crystal & system & method & remark & C_Q (e²qQ/h) of ¹⁷O [MHz] \\
\hline
InGaZnO$_4$ in the amorphous phase & O atom (bonded to 2 In, 1 Ga and 1 Zn; 2.75 Å from the defect) at an O vacancy holding one H (charge +1; as H on metal; the missing O was bonded to 2 In and 1 Ga; nearest metals Ga at 1.9 Å, In at 2.1 Å, In at 2.7 Å, In at 3.5 Å and In at 3.6 Å) & LAK on r2SCAN geometries & such values missed their lab check; a learned potential made the glass & 2.29 \\